| Compound | Method | Remark | Migration barrier of the pair of substitutional Sn and a vacancy on Ir sites (along [1-10]) [eV] | Migration barrier of the pair of substitutional Sn and a vacancy on Ir sites (along [33-2]) [eV] |
|---|---|---|---|---|
| Sn diffusing along the Σ11 (113)[11̄0] STGB of fcc Ir | r²SCAN | this method missed its lab check | 1.99 | 3.01 |